Calculated properties

optB88-vdW on rev-vdW-DF2 geometries predicts that an ordered monolayer of the phosphonic acid C11H25O4P (R-PO(OH)2 → RPO3H* + H*, R = 11-hydroxyundecyl, H* on a surface anion) on pristine (110) surface of rutile SnO2 (remark: not checked against measurements; sensitive to the slab's thickness; a small difference, which magnifies errors; at one density or more, not every molecule is bonded to the surface; at one density or more, a proton has passed between the heads, so the equation gives their average form) has a reaction energy ΔE_r per molecule inserted into the monolayer (from 3.11 to 4.66 molecules/nm², negative if downhill) of -2.8 eV.